First-principles data

InGa$_3$O$_6$ (#8) by r2SCAN with the gap of HSE06, with independent particles → imaginary part of the film's refractive index at 193 nm 0.33, index of refraction of the film at 193 nm 2.10
La3Bi7 (Cmmm) by r2SCAN, with independent particles → imaginary part of the film's refractive index at 193 nm 2.16, index of refraction of the film at 193 nm 0.90, thickness for OD 3 at 193 nm 53 nm
GdIrIn (P-62m) by r2SCAN, with independent particles → imaginary part of the film's refractive index at 193 nm 1.82, index of refraction of the film at 193 nm 1.44, thickness for OD 3 at 193 nm 60 nm
LaScZn$_4$ (#191) by r2SCAN, with independent particles → imaginary part of the film's refractive index at 193 nm 2.24, index of refraction of the film at 193 nm 0.89, thickness for OD 3 at 193 nm 51 nm
vanadium(II) oxide (#59) by r2SCAN+U with the gap of HSE06, with independent particles → imaginary part of the film's refractive index at 193 nm 0.72, index of refraction of the film at 193 nm 1.19
La$_2$PdCu (#38) by r2SCAN, with independent particles → imaginary part of the film's refractive index at 193 nm 1.68, index of refraction of the film at 193 nm 1.03
Hf$_2$Sb$_3$Te (#11) by r2SCAN+rVV10, with independent particles → imaginary part of the film's refractive index at 193 nm 2.58, index of refraction of the film at 193 nm 1.30
Fe2CoAl (F-43m) by r2SCAN, with independent particles → imaginary part of the film's refractive index at 193 nm 1.64, index of refraction of the film at 193 nm 1.70, thickness for OD 3 at 193 nm 66 nm